Q: What does PBE0@PBE give for a sheet of ordered Mo0.5W0.5Te2 [C2/m, #12] (4 ML)?
A: The conduction band minimum below the vacuum level is 3.25 eV.